Calculated properties

When Sb on Si's site next to interstitial C in diamond cubic Si (Fd-3m) (charge 0, spin 1/2, about Cs symmetry, nucleus: Si with 3 Si at 2.35 to 2.37 Å and 1 Sb at 2.66 Å, 5.86 Å from the atom with the most spin) is calculated with r2SCAN on HSE06 geometries (remark: the isotropic part lacks core polarization), the ²⁹Si isotropic hyperfine coupling constant is -99.8 MHz and the axial component b of the ²⁹Si hyperfine tensor (A∥ = a + 2b) is -11.2 MHz.
When a vacancy of C next to a vacancy of Si in 3C-SiC (F-43m) (3C polytype, charge 0, spin 1, about C3v symmetry, nucleus: Si with 4 C at 1.88 to 1.89 Å, 4.67 Å from the atom with the most spin, mean of 6 alike) is calculated with DD-PBE0 on HSE06 geometries (remark: the isotropic part lacks core polarization), the ²⁹Si isotropic hyperfine coupling constant is -1.89 MHz and the axial component b of the ²⁹Si hyperfine tensor (A∥ = a + 2b) is -0.46 MHz.